Simulation summary

Compound	Symmetry	Case	Theory	Remark	Result
theta-aluminum oxide	-	Mg dopant on an Al site next to a F dopant on an O site (Mg_Al–F_O), in its lowest form at each charge	DD-r²SCAN	its two charges lie on unlike sites or axes; not checked against measurements	(0/2−) transition level above the valence band 7.79 eV; pressure coefficient of the energy separation from the VBM up to the (0/-2) level 14 meV/GPa; pressure derivative of the (0/-2) level depth below the conduction-band minimum 31 meV/GPa
short-circuited Re(0001)/Hf0.5Zr0.5O2(111)/Re(0001) capacitor with a polar Pca2_1 film	-	6 cation planes thick, ordered alloy, hcp Re strained to fit the film, abrupt single-domain model, polarization counted from cubic fluorite	RPBE on r²SCAN+rVV10 geometries	not checked against measurements	through-thickness electric field in the film (positive along P, negative against it) 1.0 MV/cm
zinc-blende SiGe	-	Zn dopant on a Si site (Zn_Si), an ordered alloy, net spin 2 μB at charge 0 and 1 μB at charge -1	HISS	the spin is unsure; such values missed their lab check	lattice relaxation energy in charge state 0, starting from the relaxed structure of charge state -1 0.03 eV; Huang–Rhys factor on the q = 0 potential energy surface, starting from the q = -1 structure 1.9; effective phonon energy at charge 0, 0/-1 configuration coordinate 16 meV; lattice relaxation energy in charge state -1, starting from the relaxed structure of charge state 0 0.13 eV; Huang–Rhys factor on the q = -1 potential energy surface, starting from the q = 0 structure 6.4; effective phonon energy at charge -1, 0/-1 configuration coordinate 21 meV
rhombohedral LAO	R-3c	N dopant on an O site (N_O), net spin 1 μB at charge +4 and 0 μB at charge +3	hybrid DFT (HSE06)	it has rearranged away from the named sites	total mass-weighted distortion ΔQ (+4/+3) 2.95 amu^½ Å; largest single-atom relaxation between charge states +4 and +3 0.22 Å
an extra Ru atom in amorphous La2O3	-	mean over cells' lowest sites	PBEsol on r²SCAN geometries	not checked against measurements; a learned potential made the glass; this method may prefer other sites	(4+/3+) transition level above the valence band 0.80 eV
Ge(OH)F2-SiH3 + CH3C(O)OOH reaction in water (Ge-Si bond oxidation, cluster model of SiGe)	-	3 further explicit waters, etchant at 1 mol/L, multistep oxidation	PBE0-D3(BJ)/SMD//B3LYP-D4	this method missed its lab check; the change with temperature is unreliable; B3LYP-D4 and ωB97M-V disagree, so the saddle may be misplaced; ωB97M-V's barriers for Ge and SiGe are far above those from measured etch rates	log10 of the per-bond transition state theory rate in s⁻¹ at 80 °C in 1 M etchant 6.8
Si_Ga near the Si3N4/GaN heterointerface on the polar faces	-	3.3 Å into the GaN from interface 1, the Ga face, (0001), of GaN against Si3N4	DFT (r2SCAN)	one site in one model; one charge is only metastable; the same calculation in HSE06 missed its lab check	(+1/0) charge transition level above the VBM of GaN 2.76 eV; (0/-1) charge transition level above the VBM of GaN 2.88 eV
ZnO (zinc(II) oxide)	-	Zn vacancy next to a Cu dopant on a Zn site (V_Zn–Cu_Zn), net spin 4 μB at charge +1 and 3 μB at charge 0	DD-r²SCAN	the spin is unsure; a lower electronic state was found; such values missed their lab check	PL FWHM (0 K, electron capture, initial charge +1) 0.43 eV
HfO2/SiO2 on Si0.75Ge0.25(001) strained to Si	-	Ge atom (bonded to 3 Si at 2.40 to 2.48 Å; 2.0 Å from the defect's centre; 7.4 Å into the Si0.75Ge0.25 from the Si0.75Ge0.25/SiO2 interface at the channel's lower face) at a Si vacancy (charge -1; spin moment 1 μB; 7.3 Å into the Si0.75Ge0.25 from the Si0.75Ge0.25/SiO2 interface at the channel's upper face) in a stack	PBEsol ΔSCF on HSE06 geometries	atoms' shifts narrowly missed their lab check; one small model of the interface; the alloy is an ordered stand-in	Ge 2p chemical shift due to initial-state effects, relative to the same atom in the defect-free system -0.62 eV; final-state contribution to the Ge 2p core-level shift relative to the same atom without the defect -0.20 eV
a free-standing (011) film of 8 cation layers cut from polar orthorhombic (Pca21) ZrO2	-	polar axis c, with 3 H2O taken up on each face and 1 × (H⁺ taken off on the positive face and H⁺ added on the negative face) per 38 Å² cell	r²SCAN on r²SCAN+rVV10 geometries	not checked against measurements	energy with respect to the bulk monoclinic (P21/c) phase and isolated H2O at 0 K -0.4 meV per cation
polar orthorhombic (Pca21) HfO2 with Al on 6.25% of the cation sites and Mo on 3.12% of the cation sites	-	stress-free, one quasi-random Hf29Al2MoO64 cell, single domain, axis 1 the long one and 3 along the polarization as counted from fluorite	hybrid DFT (HSE06)	not checked against measurements	elastic stiffness C11 251 GPa; elastic stiffness C22 388 GPa; elastic stiffness C33 387 GPa; elastic stiffness C23 123 GPa; elastic stiffness C13 61 GPa; elastic stiffness C12 98 GPa
one Ag atom inserted into an a-C:H network containing 36% hydrogen	-	charge 0, mean over cells' lowest sites	DFT (r2SCAN)	the glass is a bond-switching model; charge or spin leaves the guest in some cells	Bader charge on the Ag atom 0.28 e; total magnetisation 1 μB
reaction Ni(iPr-amd)2* → Ni(CH3CH(CH3)NC(CH3)NC(CH3)CH3)(iPr-amd)* + H* on Al-terminated Ni2Al3(10-11)	-	iPr-amd: N,N'-diisopropylacetamidinate	r²SCAN+rVV10//rev-vdW-DF2	this method puts whole depositions too far uphill	reaction energy with each species adsorbed separately -0.11 eV
initially bare Al(111), then modified (added Br: 10.9 per nm²)	-	recoil ejection of AlBr2 from the surface, kick along the outward normal to the group AlBr2 as a whole, which has 2 Al-Br bonds to the surface and whose Al lies 2.06 Å below the highest atom, 0.83 nm² cell at 0 K	r²SCAN molecular dynamics	this method missed its lab check on differences between elements' cohesive energies; may be off, as the trajectory didn't conserve energy well; may be lower, as a weaker kick's trajectory was cut short; the threshold for a recoil of one of its atoms alone could be quite different	E_th (Al ejected as AlBr3) 1.80 eV
reaction Ni(tmeda)Cl* + AlH3Cl* → NiH(tmeda)Cl* + AlH2Cl* on Al-terminated NiAl(100)	-	tmeda: tetramethylethylenediamine	optB88-vdW//rev-vdW-DF2	this method puts whole depositions too far uphill	reaction energy with each species adsorbed separately -0.07 eV
substrate-free Hf0.5Zr0.5O2 film 6 cation layers thick, cut parallel to the (001) plane of the tetragonal P42/nmc crystal	-	indexed on a 3.6 × 3.6 × 5.2 Å cell, Hf and Zr in alternate planes, with 2 × (O added as a peroxide) on each face per 26 Å² cell	PBEsol on r²SCAN+rVV10 geometries	not checked against measurements; it may have no barrier to the lower form; only metastable	γ_surf (mean of both faces, relative to the crystal and free O2 at 0 K) 1.68 J m⁻²; energy with respect to the bulk monoclinic (P21/c) phase and isolated O2 at 0 K 553.3 meV per cation; magnitude of the vacuum-level offset between the two faces 0.00 eV
MgO (magnesia)	-	Ga dopant on a Mg site next to a B dopant on a Mg site (Ga_Mg–B_Mg), charge +2, Cs symmetry, local vibrational mode: the 3rd highest of 4, mostly of atoms other than the defect's B	HSE06 at r²SCAN's lattice	its lab check passed, but had no case like this	harmonic frequency 879 1/cm
hydrogen interstitial (H_i) in a-In-Sn-Zn-O with In:Sn:Zn = 4:1:1	-	150-atom sample no. 3	HISS + transition-state theory with r²SCAN prefactors	a learned potential made the glass; the activation energy is too high, to judge by measurements on In-Ga-Zn oxides	Arrhenius E_a of defect diffusivity D, charge +1, 100–400 °C 1.65 eV; log10 of the Arrhenius prefactor of the diffusivity in cm²/s for charge +1 between 100 and 400 °C 0.5
SiO2 on the polar faces of GaN	-	Ga atom (bonded to 1 H at 1.54 Å and 3 N at 1.96 to 2.01 Å; bonded to the added H; 0.6 Å into the GaN from the interface at the Ga face (0001) of GaN) at an O vacancy with added H (charge -1; 0.9 Å into the amorphous SiO2 from the interface at the Ga face (0001) of GaN) in a stack	PBEsol ΔSCF on HSE06 geometries	atoms' shifts narrowly missed their lab check; one small model of the interface; atoms move off their sites	ΔE_B(Ga 2p) with respect to the mean E_B inside the GaN without the defect -0.85 eV; ΔE_init(Ga 2p) relative to the mean binding energy inside defect-free GaN -0.90 eV; core-hole relaxation part of the Ga 2p chemical shift with respect to the mean line inside the defect-free GaN 0.05 eV
aq. H2O2 oxidation of In(OH)2(H2O)-AsH2 (In-As bond, InAs cluster model)	-	2 further explicit waters, etchant at 1 mol/L, multistep oxidation	ωB97M-V/C-PCM//B3LYP-D4	this method missed its lab check; includes the metal's uptake of water; the metal may hold too few waters	free energy of the pre-reaction complex with respect to the isolated reactants at 25 °C -17.1 kJ/mol; Gibbs energy of activation for TS1 measured from the separated reactants (In-O formation and H transfer, 25 °C) 25.4 kJ/mol; Gibbs free energy change from the separated reactants to the bond-intact intermediate bearing a new non-water ligand on the metal center at 25 °C -18.9 kJ/mol; Gibbs free energy change from the separated reactants to the product complex at 25 °C -273.1 kJ/mol
m-HfO2(-111) fluorinated to 18.3 F atoms/nm²	-	recoil ejection of HfF from the surface, kick along the outward normal to the group HfF as a whole, which has 4 Hf-O and 4 Hf-F bonds to the surface and whose Hf lies 2.02 Å below the highest atom, 1.31 nm² cell at 0 K, one trajectory after a recoil of 12.42 eV, the departing fragment being the kicked atoms with any ligands that hung on them, less any that have broken away	r²SCAN molecular dynamics	may be off, as the trajectory didn't conserve energy well	height gained by the departing fragment at t = 15.71 fs 0.54 Å; height gained by the departing fragment at t = 32.27 fs 1.07 Å; height gained by the departing fragment at t = 47.99 fs 1.54 Å; height gained by the departing fragment at t = 67.23 fs 2.08 Å; height gained by the departing fragment at t = 85.19 fs 2.52 Å; height gained by the departing fragment at t = 109.19 fs 3.02 Å
amorphous Ga-Zn oxide (Ga:Zn = 1:2)	-	O atom (bonded to 2 Ga and 1 Zn at 1.81 to 1.97 Å), defect-free, quenched sample 3	r²SCAN with semicore states	such values missed their lab check; a learned potential made the glass; the sign means little, as η is near 1	¹⁷O quadrupole coupling constant (C_Q) -5.20 MHz
non-crystalline In–Ga–Zn oxide with [In]:[Ga]:[Zn] = 3:2:1	-	O atom (bonded to 2 In and 1 Ga; to 2 In and 2 Ga without the defect; 1.77 Å from the defect) at an O vacancy (charge +2; the missing O was bonded to 1 In and 2 Ga; nearest metals In at 1.9 Å, Ga at 2.2 Å, Ga at 2.7 Å, Ga at 3.4 Å and Ga at 3.5 Å)	HSE06 on r²SCAN geometries	such values missed their lab check; a learned potential made the glass; includes a lasting rearrangement of the glass	¹⁷O quadrupole coupling constant (C_Q) 4.40 MHz
NiCl2/Si2H6 thermal ALD of NiSi on Ni/Si-terminated NiSi(010), cell axes ordered b < a < c	-	doses: 10 Pa for 2 s then 100 Pa for 10 s, with 5 s purges	a mean-field microkinetic model on rev-vdW-DF2 (worse than guessing on published processes)	this model missed its lab check; growth may be false or begin too cold, as the functionals may put it too far downhill; growth from the precursor alone may be false; some by-products' volatility is assumed; saturation is unsure, as dense layers rebuild the surface; unlimited, CVD-like growth from an endless supply of gas, off the film's composition, with solid NiCl2 favoured; the amount may depend on the film's assumed reach	net areal density of Ni atoms added per cycle at 300 °C 39 atoms/nm²; net areal density of Si atoms added per cycle at 300 °C 78 atoms/nm²
a-InGaO (In:Ga = 1:2)	-	O atom (bonded to 1 In and 2 Ga; 2.61 Å from the defect) at interstitial H (charge -1; as H on metal; nearest metals Ga at 1.7 Å, In at 2.1 Å, Ga at 2.5 Å, Ga at 3.1 Å and Ga at 3.4 Å)	DFT (r2SCAN)	such values missed their lab check; a learned potential made the glass; usually not the lowest form at this charge	¹⁷O quadrupole coupling constant (C_Q) 5.24 MHz; EFG asymmetry parameter η 0.71
a-GaZnO (Ga:Zn = 2:1)	-	O atom (bonded to 2 Ga and 1 Zn; 3.72 Å from the defect) at an O vacancy holding two H (charge 0; as two H on metals; the missing O was bonded to 2 Ga and 1 Zn; nearest metals Ga at 1.7 Å, Ga at 1.9 Å, Zn at 2.0 Å, Zn at 3.0 Å and Ga at 3.1 Å)	DFT (r2SCAN)	such values missed their lab check; a learned potential made the glass	¹⁷O quadrupole coupling constant (C_Q) 5.76 MHz; EFG asymmetry parameter η 0.41
uncovered (0001) face of ruthenium	-	band of the rock of CH3 bonded to three Ru (the lower in wavenumber of 2 such; one mode per cell) at the reacting site before the step Me* + H* → CH4 (earlier: CH4 dissociates at a bond to H), 1.0 nm² cell	r²SCAN+rVV10	not checked against measurements	out-of-plane IR intensity per cell 0.0 km/mol
gaseous MoCl(CO)4	-	name: tetracarbonylchloromolybdenum	G0W0@ωB97X-D3(BJ)//ωB97X-D3(BJ)	not checked against measurements	binding energy of occupied level 13, counted from the highest, with levels of like energy grouped 16.8 eV; binding energy of occupied level 14, counted from the highest, with levels of like energy grouped 19.2 eV; binding energy of occupied level 15, counted from the highest, with levels of like energy grouped 19.6 eV; binding energy of occupied level 16, counted from the highest, with levels of like energy grouped 19.8 eV; binding energy of occupied level 17, counted from the highest, with levels of like energy grouped 23.8 eV; binding energy of occupied level 18, counted from the highest, with levels of like energy grouped 35.1 eV
substoichiometric antipolar Pbca ZrO2 missing 3.12% of its oxygen atoms, with the vacancies uncompensated	-	clamped to the polar phase's (111) plane at -2% biaxial strain, in its own lowest orientation, Zr32O62 cell	DFT (r2SCAN)	not checked against measurements	smallest pseudocubic lattice constant 5.017 Å; b_pc (a_pc ≤ b_pc ≤ c_pc) 5.043 Å; long-axis lattice parameter of the pseudocubic cell 5.232 Å
HfSiO4 (hafnium orthosilicate)	I4_1/amd	Ti dopant on a Hf site next to a N dopant on an O site (Ti_Hf–N_O), charge 0, spin 1/2, about Cs symmetry	hybrid DFT (HSE06)	-	integrated spin density summed over all Hf sites -0.01 electrons; integrated spin density summed over all N sites 0.88 electrons; integrated spin density summed over all O sites 0.14 electrons; integrated spin density summed over all Si sites 0.01 electrons; integrated spin density summed over all Ti sites -0.02 electrons
polar orthorhombic (Pca21) Hf0.5Zr0.5O2	-	(011) film at -3% biaxial strain, one quasi-random Hf16Zr16O64 cell, uniform polarization reversal through the tetragonal structure	DFT (PBEsol)	the same calculation in r2SCAN+rVV10 missed its lab check; real films switch at far lower fields	theoretical intrinsic coercivity from the steepest slope of the polarization-reversal path, forward 11.8 MV/cm; E_c,int from the path's maximum slope, backward direction 13.0 MV/cm
non-crystalline In–Ga–Zn oxide with [In]:[Ga]:[Zn] = 2:1:3	-	Zn atom (neighbours O at 1.87, 1.94, 1.97 and 2.03 Å; nearest metal Zn at 2.77 Å; 3.44 Å from the defect) at an O vacancy (charge +2; the missing O was bonded to 1 In and 3 Zn; nearest metals Zn at 1.9 Å, Zn at 2.1 Å, In at 2.5 Å, Zn at 2.6 Å and Zn at 3.1 Å)	r²SCAN ΔSCF	not checked against measurements; a learned potential made the glass; without the cell's charged background, about 0.2 eV higher per unit of positive charge	Zn 2p core-level shift (CLS) from the mean Zn binding energy in the pristine film -0.39 eV